Q: What does DFT (r2SCAN) give for monoclinic HgSnMgPbTe4 [No. 10]?
A: The formation enthalpy is -0.41 eV/atom.

Task: estimate the SevenNet-0 (machine-learned potential) result for monoclinic ReW2TaP4 [No. 5].
Answer: formation enthalpy -0.50 eV/atom

Task: estimate the SCAN result for tetragonal PdZr2Sb3 [No. 115].
Answer: formation enthalpy -0.67 eV/atom

Task: estimate the MS1 result for orthorhombic Ga3B2P5 [No. 44].
Answer: formation enthalpy -0.30 eV/atom